First-principles data

cesium iridium germanide CsIrGe in Cmcm, ion: Cs, by: vacancy, directions: 1 by a learned potential (on structures that it relaxed and DFT didn't) -> Em for Cs vacancy migration (ML potential) 0.39 eV